{"formula": "non-crystalline HfF₄", "case": "reaction Hf(HCOO)2* + F* + HCOOH(g) → Hf(HCOO)3* + HF(g) at a top Hf atom (originally bonded to 6 F), 1.39 nm² surface cell", "xc": "RPBE//r²SCAN+rVV10", "remark": "not checked against measurements; one site of one small amorphous model", "reaction energy of the ligand's uptake [eV]": 0.45}